Relaxed structures from a DFT study of an extra Cl atom in amorphous Ti35Al15N50

They can include metastable forms, forms that only their symmetry keeps from distorting, and reference structures, such as a clean host or a free molecule. Many lattices were held, and may come from another functional. Learned potentials proposed many of the starting structures, and made any amorphous part.

A cell of the glass after its guest was taken out (18 Al, 60 N and 42 Ti atoms), relaxed in r2SCAN:
120
Lattice="10.9604 0.0214 -0.0928 0.0251 11.1713 -0.1283 -0.0965 -0.1298 11.0848" pbc="T T T"
Ti 4.291 11.092 0.172
N 3.243 3.501 0.289
Ti 7.222 6.441 0.421
Ti 6.982 0.549 0.488
N 5.75 9.758 0.474
N 10.881 1.005 0.621
Ti 1.931 1.819 0.671
N 6.147 4.374 0.749
Al 10.48 4.997 0.744
N 0.151 8.979 0.815
Ti 4.547 7.87 0.958
N 9.029 6.246 1.242
N 2.656 0.105 1.346
N 8.39 10.672 1.325
Ti 2.053 9.462 1.389
N 5.27 1.258 1.478
N 7.922 2.098 1.499
Al 9.818 2.354 1.517
N 3.839 5.928 1.524
N 0.763 6.391 1.541
Ti 10.344 10.695 1.625
Ti 7.093 9.18 1.667
N 6.299 7.359 2.098
Ti 10.189 7.599 2.136
Ti 3.154 4.045 2.201
Ti 6.279 2.934 2.342
N 10.31 3.958 2.369
Ti 2.33 6.696 2.522
N 3.469 8.529 2.527
N 1.848 2.476 2.553
Ti 5.647 5.564 2.674
Al 8.985 5.181 2.878
Al 2.259 0.733 3.125
Ti 8.046 0.722 3.085
Al 5.26 0.431 3.225
N 7.315 4.48 3.231
N 1.126 10.393 3.204
N 9.858 1.091 3.257
N 6.296 10.006 3.316
N 4.583 3.766 3.386
N 9.342 9.072 3.401
Al 0.786 3.634 3.557
N 2.01 5.111 3.739
Ti 5.103 8.243 3.778
N 9.962 6.452 3.874
N 6.467 1.726 4.06
Ti 2.286 8.976 4.088
N 3.753 0.806 4.243
Al 7.766 9.374 4.406
Al 10.746 9.871 4.398
N 4.936 6.313 4.463
Ti 0.815 6.546 4.84
Ti 4.684 2.681 4.961
Ti 7.371 3.588 4.992
Al 3.423 5.338 4.978
Al 10.164 1.544 5.058
N 0.394 2.984 5.26
N 0.829 8.468 5.288
N 8.169 10.886 5.312
N 3.824 9.216 5.366
Ti 9.001 7.032 5.52
N 6.984 8.056 5.479
N 8.141 5.288 5.684
Ti 6.369 6.207 5.819
Al 3.78 11.095 5.75
N 10.784 -0.028 5.947
Ti 6.837 1.014 5.918
N 8.727 2.427 5.904
N 3.439 3.826 6.233
Ti 9.811 4.313 6.23
N 2.541 6.459 6.244
Ti 1.778 2.706 6.547
N 6.147 2.914 6.491
N 10.678 6.16 6.46
N 5.391 -0.021 6.737
Al 3.08 8.147 6.681
N 9.406 8.709 6.875
Ti 5.871 9.224 6.853
Ti 9.195 10.694 6.899
N 2.459 0.829 6.994
Ti 0.225 7.919 7.177
Al 1.14 10.769 7.214
Al 2.466 5.131 7.444
N 6.03 5.568 7.631
Ti 8.105 2.531 7.845
Ti 4.967 3.728 7.782
N 1.803 9.094 7.825
N 1.036 3.979 7.859
N 4.48 8.169 8.012
N 9.125 4.27 8.117
N 7.055 9.769 8.318
Ti 10.579 5.673 8.472
N 9.55 1.438 8.619
Ti 5.583 0.516 8.712
Al 7.629 5.387 8.715
Al 4.823 6.483 8.657
Ti 8.856 8.477 8.802
N 4.286 2.215 8.864
Ti 2.817 0.991 9.013
N 3.538 5.15 8.966
N 10.703 7.542 9.141
Al 3.171 9.016 9.126
Ti 8.102 0.06 9.321
Ti 10.436 3.191 9.287
N 4.055 10.605 9.318
N 9.713 10.123 9.453
Al 10.841 0.646 9.766
N 6.833 1.742 9.829
N 1.244 2.053 9.821
Ti 2.066 3.901 9.794
Ti 5.956 8.826 9.782
Ti 0.454 9.256 9.821
N 0.539 5.001 10.301
N 5.399 6.87 10.38
N 2.422 8.3 10.663
Ti 4.838 2.348 10.815
Ti 0.894 7.002 10.834
Ti 7.561 3.2 10.929
N 9.497 3.401 10.943
Ti 4.446 5.077 10.95

A cell of the glass with one added Cl atom (18 Al, 1 Cl, 60 N and 42 Ti atoms), relaxed in r2SCAN:
121
Lattice="10.9604 0.0214 -0.0928 0.0251 11.1713 -0.1283 -0.0965 -0.1298 11.0848" pbc="T T T"
Ti 10.77 7.22 -0.17
Ti 4.733 5.175 -0.095
Al 8.995 9.388 0.031
Ti 7.715 6.97 0.168
N 3.308 3.607 0.294
Ti 4.227 11.054 0.258
Al 10.348 4.615 0.441
N 10.92 9.355 0.389
Ti 6.952 0.398 0.585
N -0.005 1.133 0.744
Ti 2.006 1.885 0.728
N 6.074 4.034 0.681
N 5.707 9.768 0.682
N 9.322 6.109 1.09
Ti 4.848 7.815 1.116
N 2.522 0.017 1.296
N 5.189 1.244 1.524
N 7.914 1.993 1.511
Ti 1.788 9.33 1.463
N 8.561 10.57 1.466
Al 9.763 2.288 1.576
N 4.053 5.928 1.566
Ti 10.569 10.932 1.74
N 0.922 7.381 1.803
Ti 7.151 9.184 1.879
N 10.461 3.873 2.18
Ti 3.281 4.077 2.219
N 6.517 7.33 2.192
Ti 6.281 2.826 2.305
Ti 10.052 7.541 2.428
Ti 2.54 6.79 2.532
N 3.563 8.541 2.545
N 2.007 2.47 2.593
Al 9.124 5.045 2.719
Ti 5.813 5.579 2.742
Al 2.302 0.687 3.096
N 7.435 4.415 3.089
Al 5.29 0.394 3.245
Ti 8.071 0.686 3.18
N 1.069 10.362 3.216
N 9.911 1.177 3.277
Al 0.875 3.632 3.498
N 4.68 3.813 3.479
N 6.314 10.019 3.517
N 2.095 5.121 3.636
N 9.273 8.824 3.747
N 10.091 6.187 3.86
Ti 5.165 8.304 3.926
N 6.482 1.715 4.073
Ti 2.409 9.063 4.088
N 3.767 0.752 4.224
N 5.028 6.32 4.446
Al 10.77 9.791 4.483
Al 7.751 9.442 4.618
Ti 7.407 3.638 4.905
Al 3.558 5.231 4.883
Ti 0.987 6.488 4.869
Al 10.255 1.599 5.049
Ti 4.76 2.653 5.001
N 0.488 3.057 5.246
N 0.936 8.4 5.214
N 8.28 11.033 5.273
Ti 9.046 7.131 5.358
N 3.891 9.236 5.41
N 8.104 5.415 5.562
N 6.909 8.123 5.598
N 8.809 2.556 5.775
Al 3.748 -0.021 5.888
N 10.847 -0.015 5.923
Ti 6.836 1.033 5.929
Ti 6.409 6.26 5.89
Ti 9.821 4.444 6.029
N 2.644 6.358 6.143
N 3.56 3.805 6.231
N 10.724 6.19 6.421
N 6.268 2.947 6.497
Ti 1.854 2.812 6.581
Al 3.024 8.069 6.567
N 5.38 0.048 6.732
N 9.376 8.732 6.72
Ti 5.72 9.223 6.837
Ti 9.276 10.762 6.874
N 2.496 0.928 6.958
Ti 0.148 7.953 7.152
Al 1.218 10.838 7.169
Al 2.747 5.136 7.444
Ti 8.229 2.64 7.688
N 6.111 5.605 7.673
N 1.814 9.08 7.666
Ti 5.112 3.699 7.869
N 1.255 4.168 7.914
N 9.171 4.378 7.91
N 4.435 8.106 7.926
N 9.318 1.2 8.343
N 6.885 9.734 8.293
Ti 10.672 5.517 8.429
Ti 8.74 8.26 8.64
Ti 5.424 0.5 8.727
Al 7.672 5.253 8.745
Al 4.961 6.543 8.739
Al 3.214 9.128 8.833
N 4.286 2.214 8.863
N 3.689 5.188 9.036
N 10.725 7.549 8.978
N 0.875 0.023 9.103
Ti 2.654 1.065 9.08
Ti 7.939 0.006 9.259
N 9.424 9.935 9.351
N 3.923 10.652 9.388
Ti 0.296 9.487 9.614
N 6.676 1.542 9.944
Ti 10.597 1.608 9.865
Ti 1.992 4.168 9.877
N 1.365 2.359 9.963
Ti 6.146 8.923 9.994
N 0.532 5.245 10.5
N 5.586 6.923 10.452
Cl 2.552 7.87 10.532
N 9.456 3.061 10.69
Ti 4.797 2.301 10.843
Ti 7.531 2.981 10.871

A cell of the glass after its guest was taken out (18 Al, 60 N and 42 Ti atoms), relaxed in r2SCAN:
120
Lattice="10.9604 0.0214 -0.0928 0.0251 11.1713 -0.1283 -0.0965 -0.1298 11.0848" pbc="T T T"
Ti 4.717 5.173 -0.092
Al 9.044 9.361 0.062
Ti 7.709 6.967 0.171
Ti 4.195 10.973 0.219
N 3.307 3.597 0.301
Al 10.346 4.618 0.436
N 10.944 9.38 0.402
Ti 6.94 0.404 0.583
N -0.002 1.14 0.737
Ti 2.017 1.875 0.732
N 6.059 4.008 0.653
N 5.754 9.768 0.652
N 9.335 6.129 1.091
Ti 4.812 7.837 1.078
Ti 1.902 9.273 1.237
N 2.512 0.035 1.304
N 8.563 10.573 1.446
N 5.182 1.22 1.509
N 7.915 1.99 1.503
Al 9.765 2.291 1.57
N 4.054 5.931 1.567
N 0.99 7.365 1.666
Ti 10.607 10.927 1.721
Ti 7.152 9.184 1.869
N 10.462 3.878 2.178
Ti 3.281 4.078 2.225
N 6.464 7.365 2.188
Ti 6.273 2.813 2.284
Ti 10.114 7.545 2.417
Ti 2.535 6.801 2.507
N 3.567 8.558 2.541
N 2.014 2.479 2.603
Al 9.133 5.062 2.717
Ti 5.812 5.584 2.753
Al 2.302 0.678 3.093
N 7.436 4.431 3.068
Al 5.284 0.388 3.232
Ti 8.078 0.676 3.177
N 1.087 10.324 3.181
N 9.925 1.16 3.258
Al 0.881 3.651 3.501
N 4.694 3.813 3.462
N 6.321 10.02 3.506
N 2.103 5.144 3.657
N 9.277 8.81 3.748
N 10.125 6.199 3.852
Ti 5.169 8.298 3.93
N 6.481 1.715 4.056
Ti 2.411 9.055 4.09
N 3.766 0.734 4.225
N 5.033 6.321 4.45
Al 10.775 9.795 4.466
Al 7.75 9.445 4.624
Ti 7.405 3.643 4.88
Al 3.554 5.27 4.909
Ti 1.01 6.516 4.905
Al 10.261 1.602 5.031
Ti 4.756 2.655 4.984
N 0.494 3.055 5.241
N 0.947 8.429 5.247
N 8.299 11.049 5.24
Ti 9.058 7.147 5.345
N 8.104 5.434 5.542
N 3.872 9.217 5.466
N 6.889 8.141 5.613
N 8.813 2.57 5.746
Al 3.758 -0.034 5.894
N 10.864 -0.012 5.91
Ti 6.837 1.036 5.91
Ti 6.413 6.271 5.888
Ti 9.818 4.462 6.01
N 3.551 3.817 6.224
N 2.675 6.415 6.191
N 10.723 6.201 6.419
N 6.266 2.943 6.48
Ti 1.855 2.804 6.575
N 5.399 0.033 6.721
Al 3.04 8.127 6.735
N 9.373 8.753 6.732
Ti 9.285 10.789 6.849
Ti 5.682 9.21 6.889
N 2.5 0.914 6.956
Ti 0.143 7.963 7.17
Al 1.23 10.812 7.172
Al 2.737 5.14 7.448
Ti 8.227 2.647 7.661
N 6.081 5.61 7.666
Ti 5.109 3.694 7.847
N 1.782 9.058 7.802
N 1.247 4.164 7.907
N 9.154 4.4 7.893
N 4.403 8.163 8.122
N 9.305 1.212 8.329
N 6.899 9.752 8.299
Ti 10.675 5.505 8.415
Ti 5.426 0.507 8.704
Al 7.645 5.249 8.75
Ti 8.709 8.32 8.657
Al 4.928 6.527 8.753
N 4.279 2.215 8.851
N 10.703 7.534 8.973
N 0.826 0.046 9.076
Ti 2.672 1.032 9.072
N 3.661 5.183 9.053
Ti 7.952 0.001 9.259
Al 3.076 9.011 9.272
N 3.963 10.644 9.337
N 9.407 9.931 9.413
Ti 0.368 9.479 9.595
N 6.66 1.53 9.948
Ti 10.607 1.602 9.854
Ti 1.992 4.152 9.875
Ti 5.972 8.902 9.9
N 1.382 2.339 9.958
N 0.53 5.234 10.481
N 5.575 6.891 10.461
N 9.455 3.064 10.687
Ti 4.794 2.278 10.851
Ti 7.531 2.972 10.856
Ti 10.715 7.083 10.89
